Simulation summary

formula  space group  system  theory  remark  result
La2GaSn2Ge  P-6m2  -  PET-OMat-S (machine-learned potential)  -  softest optical mode frequency at q = 0 (negative if unstable) -45.10 1/cm
Pb₃S₂Se₂Sn  R3̄m  -  r2SCAN meta-GGA  without LO-TO splitting  highest Γ-point phonon frequency 222 1/cm
BeCd₄MgSe₂Te₄  C2  uniaxial strain ε = +1% along [010]  PET-MAD-S 1.6 (machine-learned potential)  -  volume 30 Å3/atom
HgSSeZn  P3m1  (0001) plane strained biaxially by +1%  PET-MAD-S 1.6+D3(BJ) (machine-learned potential)  -  E(ε) − E(0) 1.391 meV atom⁻¹; mean biaxial stress (tension positive) 0.905 GPa
ZnIn3PTe4  P1  -  GGA-PBEsol  -  volume 31 Å3/atom
CuMgZn₂  P4/mmm  -  GGA-PBEsol  -  Θ_D (elastic) 317.8 K
Li₂O₆TeTi  Fm3̄m  -  mBEEF  -  E_f -2.1 eV/atom
Ca3Tl3SeS2Cl3  Cm  -1% uniaxial strain along [100]  rVV10  -  computed direct band gap 2.621 eV
ordered Ga₀.₂₅Al₀.₇₅N  P3m1  uniaxial strain ε = -1.2% along [0001]  GGA-PBEsol  -  softest optical mode frequency at q = 0 (negative if unstable) 131.5 1/cm; average κ_L at 300 K 145.9 W/mK; lattice thermal conductivity perpendicular to the c axis at 300 K 178.7 W/mK; phonon thermal conductivity along the c-axis at 300 K 80.39 W/mK; mean κ_lat of the monoisotopic crystal at T = 300 K 151.5 W/mK
AlCuSe₄Zn₂  I4̄2m  -  PET-OMat-S (machine-learned potential)  without LO-TO splitting  highest Γ-point phonon frequency 336 1/cm
BBaFO₃Zn  P6̄  (112̄0) plane strained biaxially by +2%  HSE06+BSE  -  n at 589 nm including e–h interaction 1.799
TiVZn₄  P4/mmm  -  HSEsol+SOC  -  DOS near E_F (about ±0.2 eV) 0.393 states/eV per atom
Hf₂O₈TiZr  Immm  -  HSE06 hybrid DFT  -  computed band gap 4.2 eV
Hf₃NTa  Pm3̄m  -  rev-vdW-DF2  -  volume 17 Å3/atom
CaIrO3-type MgO₃Si  -  -  r2SCAN meta-GGA  -  d_max from Si to its first coordination shell 1.804 angstrom
Cl₄K₂RbTl  P2/m  -  GGA-PBEsol  -  low-frequency dielectric constant 9